We ran r²SCAN molecular dynamics on the recoil ejection of H3O from the surface of a-HfO2, initially bare, after adding HBr at 10.0 nm⁻² (non-covalently held H3O, kicked as one body along the outward normal with 6.074 eV, O depth 1.36 Å from the topmost atom, 1.19 nm² cell, 0 K, one trajectory) (remark: a learned potential made the glass) and found that its sphere-integrated magnetic moment on the H3O fragment after 6.65 fs is 0.00 μB, its sphere-integrated magnetic moment on the H3O fragment after 13.52 fs is 0.00 μB, its sphere-integrated magnetic moment on the H3O fragment after 20.25 fs is 0.00 μB, its sphere-integrated magnetic moment on the H3O fragment after 26.98 fs is 0.00 μB, its sphere-integrated magnetic moment on the H3O fragment after 34.29 fs is 0.00 μB and its sphere-integrated magnetic moment on the H3O fragment after 41.39 fs is 0.00 μB.